First-principles data

* LiSr$_2$ReO$_6$ in R-3: HSE calculated direct gap E$_g$^dir 3.30 eV
* NaSCN in R3m: HSE calculated direct gap E$_g$^dir 5.35 eV, theoretical density 1.64 g/cm3, energy relative to competing phases 149 meV/atom [experimental value: NaSCN (rhombic, Pnma): density = 1.73 g/cm³ (293 K)]
* GaAlW$_2$O$_8$ in Cm: HSE calculated direct gap E$_g$^dir 2.35 eV
* Mg$_2$RuH$_6$ in R-3: HSE calculated direct gap E$_g$^dir 4.57 eV
* monoclinic Ba$_2$BiSbO$_6$: HSE calculated direct gap E$_g$^dir 3.96 eV, calculated fundamental gap including spin–orbit effects 2.53 eV
* In$_4$Se$_5$ in P3m1: HSE06+D3 calculated direct gap E$_g$^dir 1.11 eV, theoretical density 5.97 g/cm3, energy relative to competing phases 75 meV/atom
* In$_2$Ga$_4$O$_9$ in P-3c1: r²SCAN calculated direct gap E$_g$^dir 2.83 eV
* Pb2(I2)(CO3)2 in P21/c: HSE calculated direct gap E$_g$^dir 1.74 eV